Computed values

PrNiP (P63/mmc, hexagonal), element: Ni
functional: r2SCAN
average Ni 2p3/2 screening shift: -0.05 eV